Task: estimate the HSE result for Sn on Zr's site in monoclinic ZrO2 (space group P21/c) (neutral).
Answer: distance between Sn and its nearest O neighbour 2.03 Å, Sn–O stretching force constant for the nearest O atom 8.5 eV/Å², separation of tin from its 2nd nearest neighbouring oxygen atom 2.06 Å, bond-stretching force constant between tin and its 2nd closest oxygen atom 7.2 eV/Å², Sn–O distance (3rd nearest O atom) 2.10 Å and spring constant for stretching between tin and the 3rd closest oxygen atom 5.2 eV/Å²